Crystal; Symmetry; experiment; Theory; Result
FeTi3Sn2(PO4)6; P1; -; r2SCAN+U and HSE06; "clamped-ion dielectric permittivity ε(∞) 3.47; lattice contribution to the permittivity ε_latt 9.16; real part of the refractive index 1.86; optical anisotropy Δn 0.040; reflectance in the transparent region below the gap 0.091; optical polarizability 50.9 Å³ per formula unit"
LaPN2; #15; -; DFT (r2SCAN); "clamped-ion dielectric permittivity ε(∞) 5.89; lattice contribution to the permittivity ε_latt 9.40; real part of the refractive index 2.43; optical anisotropy Δn 0.489; reflectance in the transparent region below the gap 0.173; optical polarizability 10.4 Å³ per formula unit"
AgBi5S8; #216; -; r2SCAN and r2SCAN+rVV10; "clamped-ion dielectric permittivity ε(∞) 9.48; lattice contribution to the permittivity ε_latt 15.9; real part of the refractive index 3.08; optical anisotropy Δn 0.000; reflectance in the transparent region below the gap 0.260; optical polarizability 68.1 Å³ per formula unit"
gamma-Zn3(PO4)2; -; -; DFT (r2SCAN); "clamped-ion dielectric permittivity ε(∞) 2.82; lattice contribution to the permittivity ε_latt 7.25; real part of the refractive index 1.68; optical anisotropy Δn 0.046; reflectance in the transparent region below the gap 0.064; optical polarizability 14.3 Å³ per formula unit"
Mg7FeSi4O16; #2; Mg1.750Fe0.250SiO4 (alloy, olivine, Pnma): refractive index 1.6726 (single crystal, at 589 nm, middle principal value, natural crystal, Fe includes minor Mn, Abbe crystal refractometer); r2SCAN+U and HSE06; "clamped-ion dielectric permittivity ε(∞) 2.77; lattice contribution to the permittivity ε_latt 4.28; real part of the refractive index 1.66; optical anisotropy Δn 0.048; reflectance in the transparent region below the gap 0.062; optical polarizability 25.9 Å³ per formula unit"
LaNiIrO6; #149; -; hybrid DFT (HSE06); "clamped-ion dielectric permittivity ε(∞) 6.79; real part of the refractive index 2.61; optical anisotropy Δn 0.522; reflectance in the transparent region below the gap 0.198; optical polarizability 18.4 Å³ per formula unit"
AgAsSe3F6; #12; -; r2SCAN and r2SCAN+rVV10; "clamped-ion dielectric permittivity ε(∞) 3.63; lattice contribution to the permittivity ε_latt 3.55; real part of the refractive index 1.90; optical anisotropy Δn 0.218; reflectance in the transparent region below the gap 0.097; optical polarizability 20.5 Å³ per formula unit"
Ba2Ca2As2O; I4/mmm; -; hybrid DFT (HSE06); "clamped-ion dielectric permittivity ε(∞) 7.05; real part of the refractive index 2.66; optical anisotropy Δn 0.206; reflectance in the transparent region below the gap 0.205; optical polarizability 29.7 Å³ per formula unit"
C16H12CoN8; #2; -; r2SCAN+rVV10 and HSE06; "clamped-ion dielectric permittivity ε(∞) 3.03; lattice contribution to the permittivity ε_latt 0.85; real part of the refractive index 1.74; optical anisotropy Δn 0.551; reflectance in the transparent region below the gap 0.073; optical polarizability 37.3 Å³ per formula unit"
MgNiO2; #123; -; hybrid DFT (HSE06); "clamped-ion dielectric permittivity ε(∞) 4.08; real part of the refractive index 2.02; optical anisotropy Δn 0.006; reflectance in the transparent region below the gap 0.114; optical polarizability 4.44 Å³ per formula unit"
LiYSe2; #166; -; DFT (r2SCAN); "clamped-ion dielectric permittivity ε(∞) 6.01; lattice contribution to the permittivity ε_latt 12.7; real part of the refractive index 2.45; optical anisotropy Δn 0.214; reflectance in the transparent region below the gap 0.177; optical polarizability 13.9 Å³ per formula unit"
TlSbP2Se6; P21; -; hybrid DFT (HSE06); "clamped-ion dielectric permittivity ε(∞) 8.13; real part of the refractive index 2.85; optical anisotropy Δn 0.214; reflectance in the transparent region below the gap 0.231; optical polarizability 45.4 Å³ per formula unit"